At the r2SCAN + spin-orbit coupling level, Pb5SeS4 (space group I4/mmm) shows a valence spin splitting of 0.00 meV, a valence spin splitting coefficient α of 0.00 eV Å, a conduction spin splitting of 0.00 meV and a conduction spin splitting coefficient α of 0.00 eV Å.

According to DFT (r2SCAN), pyrite-type rhodium diselenide has a states at the Fermi level of 0.74 per eV per atom.

According to r2SCAN+rVV10, Sb3AsTe3 (space group R-3m) has a permittivity at 633 nm (ε1) of -4.2 and a permittivity at 633 nm (ε2) of 58.

According to DFT (r2SCAN), Ti6Rh5Ge (space group Immm) has an electrons per atom (filled shells, Ti 3d) of 2.8, a band centre from the Fermi level (filled shells, Ti 3d) of -2.24 eV, an electrons per atom (filled shells, Rh 4d) of 8.3, a band centre from the Fermi level (filled shells, Rh 4d) of -3.31 eV, an electrons per atom (filled shells, Ge 4s) of 1.4 and a band centre from the Fermi level (filled shells, Ge 4s) of -9.68 eV.

According to r2SCAN shifted to the HSE06 gap, double perovskite Sr2InReO6 has a theoretical onset above band gap of 0.16 eV, an onset of direct absorption at 10 per μm of 1.49 eV, a direct absorption at 589 nm of 1.1 per μm and an efficiency of an ideal solar cell 0.5 μm thick by direct absorption of 16.9 %.

At the DFT (r2SCAN) level, BaNiAuGa2 (space group P4/nmm) shows a width of hyperbolic range of 0.00 eV and a mean interband ε2 from 800 to 2500 nm of 36.

At the hybrid DFT (HSE06) level, Sr2CoReO6 (space group R-3) shows a theoretical least direct gap of 1.27 eV.

At the DFT (r2SCAN) level, LaMgNi4 (space group F-43m) (remark: metallic, and in good metals electrons carry most of the heat) shows an electronic thermal conductivity by Wiedemann Franz at 300 K of 34 W/(m K), a bulk over shear modulus of 2.46, a longitudinal sound speed of 4.94 km/s, a transverse sound speed of 2.54 km/s, a mean sound speed of 2.84 km/s, a Debye temperature of 345 K and a minimum lattice thermal conductivity of 0.93 W/(m K).

At the r2SCAN+U level, CaVSi4O10 (space group P4/ncc) shows a nearest neighbours (Si–O) of 1.59 Å, a nearest neighbours (V–O) of 2.04 Å and a nearest neighbours (Ca–O) of 2.35 Å.

According to DFT (r2SCAN), Ca2Pd3Sb (space group R-3m) has a mean Bader basin volume (Ca) of 14.0 Å³, a mean Bader basin volume (Pd) of 22.8 Å³ and a mean Bader basin volume (Sb) of 24.9 Å³.

At the r2SCAN+rVV10 shifted to the HSE06 gap level, KCaScBr6 (space group P-31c) shows a refractive index at 589 nm (across c) of 1.81 and a refractive index at 589 nm (along c) of 1.80.

At the DFT (r2SCAN) level, Li2HgGeF8 (space group C2/m) shows a nearest neighbours (Ge–F) of 1.78 Å, a nearest neighbours (Li–F) of 1.97 Å and a nearest neighbours (Hg–F) of 2.06 Å.

According to r2SCAN+rVV10, Cs3Tl2Br9 (space group P-3m1) has a field gradient Vzz (Tl) of 12.5 ×10²¹ V/m² and a field gradient's asymmetry (Tl) of 0.00.

At the r2SCAN+U level, Mg4Mo2O9 (space group C2/c) shows a bulk modulus of 156 GPa.

At the r2SCAN+rVV10 level, TlBiGeS3 (space group P21/m) shows a mean electron effective mass of 0.34 electron masses.

According to DFT (r2SCAN), Pd8Al2Se (space group P4/mmm) has a formation energy of -0.54 eV per atom.

At the hybrid DFT (HSE06) level, Fe9Al15O32 (space group C2) shows a sizes of the largest moments within atomic spheres (Fe) of 4.01 μB.

According to DFT (r2SCAN), ScZrZn6 (space group P-6m2) has a plasma frequency of 3.97 eV, a rms Fermi velocity of 5.34 ×10⁵ m/s, a resistivity times mean free path of 18.5 ×10⁻¹⁶ Ω m², a lowest plasma frequency of 3.90 eV, a highest plasma frequency of 4.12 eV and a resistivity times mean free path along best axis of 15.2 ×10⁻¹⁶ Ω m².

According to DFT (r2SCAN), Sc4TiAl3 (space group P4/mmm) has a reflectance (450 nm) of 51 %, a reflectance (550 nm) of 54 %, a reflectance (633 nm) of 58 % and a reflectance (650 nm) of 58 %.

At the DFT (r2SCAN) level, ordered Zr0.5Ti0.5Au2 (space group P4/mmm) shows a resistivity times mean free path along worst axis of 77.0 ×10⁻¹⁶ Ω m² and a spin polarisation of current of -2 %.

At the DFT (r2SCAN) level, NbCrB (space group Pnma) shows a shear modulus of 179 GPa, a Young's modulus of 441 GPa, a Poisson ratio of 0.23, a density of 7.53 g/cm³, a hydrostatic bulk modulus of 273 GPa and a universal anisotropy index of 0.21.

According to DFT (r2SCAN), SrPt6Ga4 (space group P-6m2) has an interband ε2 (0.5 eV) of 76, an interband ε2 (0.75 eV) of 53, an interband ε2 (1 eV) of 26, an interband ε2 (1.25 eV) of 23, an interband ε2 (1.5 eV) of 27 and an interband ε2 (2 eV) of 19.

At the DFT (r2SCAN) level, Ni15PtZn4 (space group P4/mmm) shows a mean Bader charge (Ni) of -0.04 e, a mean Bader charge (Pt) of -0.64 e and a mean Bader charge (Zn) of 0.31 e.

According to DFT (r2SCAN), Y5Fe2Au (space group I4/mcm) has a mean Bader basin volume (Y) of 19.4 Å³, a mean Bader basin volume (Fe) of 29.1 Å³ and a mean Bader basin volume (Au) of 42.8 Å³.